DFT results

RPBE gives a Si dangling bond backed by two O and one Si near the SiO2/Si(001) interface (model 2) (0.9 Å into the amorphous SiO2 from interface 1, total charge 0, reaction: Si-H + HCl → Si-Cl + H2) (remark: one path at one site in one model; not checked against measurements) a forward barrier of 1.44 eV, a reverse barrier of 1.26 eV and a reaction energy (final less initial state) of 0.19 eV. r2SCAN + transition-state theory with a kT/h prefactor gives an O vacancy in the near-interface region of amorphous Al2O3 on (001)-oriented bixbyite In2O3 (4.7 Å into the bixbyite In2O3 from interface 1, total charge +2, reaction: H in the O vacancy + H on a nearby anion → the vacancy + H2) (remark: one path at one site in one model; the H2 is bound to the site; not checked against measurements) a log10 of the zero-point-corrected forward rate per second (at 125 °C) of 3.3 and a log10 of the zero-point-corrected forward rate per second (at 400 °C) of 7.5. optB88-vdW//rev-vdW-DF2 gives the surface reaction CH2CHC(ads) + O(ads) → CH2CC(ads) + OH(ads) on Ir(211) (remark: the same calculation in rev-vdW-DF2 missed its lab check) an activation barrier from the separately adsorbed reactants of 1.78 eV. r2SCAN+rVV10 gives a slab model of the monoclinic HfO2 (-111) surface (P21/c, free-standing, 6 cation layers) (bare) (remark: not checked against measurements) a mean bond length in cation layer 1 (counted from the surface, mean of both faces) of 2.106 Å, a mean bond length in cation layer 2 (counted from the surface, mean of both faces) of 2.125 Å and a mean bond length in cation layer 3 (counted from the surface, mean of both faces) of 2.124 Å. r2SCAN+rVV10 predicts that the reaction Zn(OiPr)* + iPrOH(g) → Zn(OiPr)2* + H* (on O) at a top Zn atom (originally bonded to 3 O) on bare (10-10) face of hexagonal wurtzite ZnO (1.34 nm² cell) (remark: not checked against measurements) has a reaction energy of the ligand's uptake of -1.69 eV. r2SCAN+rVV10 predicts that a 5-atom Al cluster on Cu(100) (lowest heaped or upright form) has a shortest Al-Al distance within the cluster of 2.63 Å, a shortest distance to a surface Cu atom of 2.40 Å, a net Bader charge on the cluster of 3.46 e, a net Hirshfeld spin moment on the cluster of 0.0 μB and an adhesion energy against the free cluster frozen in this shape (positive if bound) of 10.69 eV. rev-vdW-DF2 predicts that the reaction Rh(C2H4)2(acac)(g) + 7 HCOOH(g) → Rh(s) + 16 CO(g) + 29/2 H2(g) (acac: acetylacetonate) (remark: this method missed its lab check, putting depositions too far uphill) has an electronic reaction energy of 20.16 eV, a reaction free energy with each gas at 1 bar (200 °C) of 1.69 eV, a reaction free energy with each gas at 1 bar (300 °C) of -1.38 eV and a reaction free energy with each gas at 1 bar (400 °C) of -4.48 eV. HSE06 on r2SCAN+rVV10 geometries predicts that 1L-GeS in the SnS-type phase (relaxed from a polar start) (remark: not checked against measurements) has an in-plane 2D polarization of 545 pC/m and an effective charge of a metal atom over its polar displacement of 4.0 e. LAK on r2SCAN geometries gives an O atom (bonded to 1 Ga and 2 Zn; 2.79 Å from the defect) at an O vacancy holding one H (charge -1; as H on metal; the missing O was bonded to 2 Ga and 1 Zn; nearest metals Ga at 1.8 Å, Zn at 1.9 Å, Ga at 2.7 Å, Ga at 3.1 Å and Ga at 3.4 Å) in amorphous oxide with a metal composition of In:Ga:Zn = 1:1:4 (remark: such values missed their lab check; a learned potential made the glass; it may ionize in a larger cell; metals trap two of the electrons, and in HSE06 such forms are almost never as stable as charge +1) a quadrupole coupling C_Q of ¹⁷O of -3.75 MHz. r2SCAN ΔSCF on r2SCAN+rVV10 geometries gives a C atom (in C5H2F6O2; bonded to O and 2 C, and to C of the surface) of reacted hexafluoroacetylacetone (enol) (turned into C6H5F6O2 (with CH3 from the slab, on Si)) on (101) face of alpha-cristobalite SiO2 with 2.4 O-bound trimethylsilyl groups and 2.4 OH groups per square nanometre (coverage 0.61 per nm²) (remark: not checked against measurements; one of several forms of this termination; other products may be lower) a core-level C 1s binding-energy shift (relative to C bonded to O and 2 C in gaseous Hhfac, 1.31, 1.36 and 1.52 Å from its heavy neighbours) of -1.93 eV, an initial-state part of the C 1s shift (relative to C bonded to O and 2 C in gaseous Hhfac, 1.31, 1.36 and 1.52 Å from its heavy neighbours) of -1.21 eV and a final-state (screening) part of the C 1s shift (relative to C bonded to O and 2 C in gaseous Hhfac, 1.31, 1.36 and 1.52 Å from its heavy neighbours) of -0.72 eV. r2SCAN+rVV10 predicts that HfCl4 adsorbed on amorphous Ta2O5 with 4.7 OH per nm² (coverage 0.79 per nm², intact) (remark: distant slab atoms move, so it may depend on the cell's size; one small patch, and a learned potential made the glass; the surface is metastable, as it has a lower form) has a deformation energy of the surface of 2.13 eV, a deformation energy of the adsorbate of 2.08 eV, an interaction energy of the deformed adsorbate and surface of -6.42 eV, a nonlocal dispersion term of the adsorption energy of -0.58 eV, a zero-point energy change on adsorption of 0.03 eV and a highest harmonic wavenumber of the adsorbate of 356 cm-1. optB88-vdW//r2SCAN+rVV10 gives tricarbonyl(trimethylenemethane)ruthenium adsorbed on a full inhibitor layer of pyridine (bound by pyridine → C5H4N* + ½ H2; 4.7 per nm²) on clean W(110) (1.48 nm² cell) (remark: not checked against measurements) a molecular adsorption energy (negative if bound) of -0.59 eV. optB88-vdW//rev-vdW-DF2 predicts that SiH3 adsorbed on the Co/Si termination of CoSi2(110) (remark: the same calculation in rev-vdW-DF2 missed its lab check) has a formation energy (against SiH4(g) and H2(g)) of -0.95 eV. ωB97M-V/SMD//B3LYP-D4 with 12 explicit outer waters gives the conversion of [Hf(OH)2(H2O)6]²⁺ to [Hf(HPO4)(H2O)6]²⁺ in water with uptake of one H3PO4 and loss of 2 H2O (ligand, in any protonation state: phosphate) (remark: not checked against measurements, and ωB97M-V/SMD's mean absolute error on binding constants is 1.8 log units) a log10 of the equilibrium constant at 25 °C of 7.4 and a standard Gibbs energy of reaction at 25 °C of -42.3 kJ/mol. PBEsol gives interstitial H at the coherent interface of C54 TiSi2(001) with O-terminated α-quartz SiO2(0001) (one solute atom per 0.59 nm², matched at 1:1 surface cells, rotated by 0.1°, SiO2 strained by -2.9% and -3.4%, with a the shortest axis and c the longest) (remark: not checked against measurements; an idealized interface, with no sites tried inside the SiO2) a segregation energy from an interstitial site in bulk TiSi2 (negative if bound) (most stable site) of -0.37 eV. LC-ωPBE-D3(BJ)/SMD//B3LYP-D4 with no outer waters predicts that the conversion of [BF(OH)2] to [BF2(OH)(H2O)] by uptake of one HF molecule in water (remark: not checked against measurements, and ωB97M-V/SMD's mean absolute error on binding constants is 8.1 log units) has a log10 of the equilibrium constant at 25 °C of 2.2.